{"formula": "TaTi2W3", "sg": "P4/mmm, no. 123", "xc": "DFT-PBEsol", "average volume per atom [Å3/atom]": 16}
{"formula": "In3P2Sb", "sg": "Imm2", "xc": "PET-MAD-S 1.6 (machine-learned potential)", "average volume per atom [Å3/atom]": 28}